Computed values

1. gaseous H2CN, name: methaniminyl radical: ωB97M-V//ωB97X-D3(BJ) ΔE_relax (cation, neutral geometry → rearranged cation geometry) -3.16 eV, anion energy change on optimisation from the neutral molecule's geometry -0.09 eV
2. gaseous AuCl(C2H4), name: chloro(ethylene)gold: ωB97M-V//ωB97X-D3(BJ) ΔE for cation relaxation from the neutral equilibrium structure -0.03 eV, anion energy change on optimisation from the neutral molecule's geometry -0.61 eV
3. gaseous B2H6, name: diborane: ωB97M-V//ωB97X-D3(BJ) ΔE for cation relaxation from the neutral equilibrium structure -0.72 eV
4. gaseous RhO2, name: rhodium dioxide: ωB97M-V//ωB97X-D3(BJ) (remark: spin-contaminated) ΔE for cation relaxation from the neutral equilibrium structure -0.01 eV